DFT results

Calculations on an interstitial Mg in p-OSG (SiCOH), CH3/Si = 2/3 (most stable site in each amorphous cell, cell-averaged) with r2SCAN+rVV10 on r2SCAN geometries (remark: not checked against measurements; the glass is a bond-switching model) yield a (+2/0) charge transition level above the VBM of 3.29 eV.
With PW6B95-D3(BJ)//ωB97X-D3(BJ), we obtain for the product complex of the gas-phase protolysis Mo(CH2CHCH2)Cp(CO)2 + HCl → Mo(CH2CHCH2)Cl(CO)2 + CpH (singlet state) (remark: not checked against measurements) a ΔH(298 K) relative to separated reactants of 23.8 kJ mol⁻¹.
Calculations on the 180° domain wall on (010) in polar orthorhombic (Pca21) HfO2 (with the tetragonal pattern kept and the polar layers in register, at -1% biaxial strain across the polar axis) with GGA-PBEsol (remark: not checked against measurements) yield a domain wall energy density of 435.3 mJ/m², a barrier for the whole wall to move one step, with oxygen staying in its cation tetrahedron of 55.7 mJ/m² and a ΔP across the domain wall with O confined to its cation tetrahedron of 114.8 μC cm⁻².
With PBEsol on rescaled r2SCAN geometries, we obtain for Cᵢ in Ni₃Si (Pm3̄m, cubic) (lowest-energy site, C coordinated by 6 Ni, relative to C in diamond) (remark: not checked against measurements) an E_sol (no ZPE) of 1.38 eV.
With PBE0-D3(BJ), we obtain for the gas-phase reaction HfCp2F2 → HfCp2F + F (remark: not checked against measurements) a ΔH_diss(298 K) of the bond of 586.8 kJ mol⁻¹ and a reaction entropy at 298 K and 1 bar of 144 J/(mol K).
Calculations on a Zn atom (bonded to 4 O; 2.41 Å from the defect) at interstitial H (charge -1; as a hydroxyl; nearest metals Zn at 2.4 Å, Zn at 2.4 Å, Ga at 2.6 Å, In at 2.9 Å and In at 3.5 Å) in a-InGaZnO₄ at a low density of 5.24 g/cm³ with HSE06 on r2SCAN geometries (remark: such values missed their lab check; a learned potential made the glass; it may ionize in a larger cell; metals trap two of the electrons, and in HSE06 such forms are almost never as stable as charge +1) yield a zinc-67 quadrupolar coupling C_Q of 34.7 MHz.
Calculations on dissociative electron attachment to gas-phase WH₆ yielding H⁻ and WH₅ with r2SCAN-D4//ωB97X-D3(BJ) (remark: not checked against measurements) yield a thermodynamic energy threshold E_thr at 0 K of 2.04 eV.
With ωB97M-V/SMD//B3LYP-D4 with 12 explicit outer waters, we obtain for aqueous dissociation ([Hg(H₂O)₆]^2+ = [Hg(OH)(H₂O)₃]^+ + 2 H₂O + H^+) (remark: this method missed its lab check; the method's mean absolute error on like measurements is 1.6 log units) an acid dissociation constant (pKa) at 25 °C of 4.2 and a Δ_rG° at 25 °C of 23.9 kJ mol⁻¹.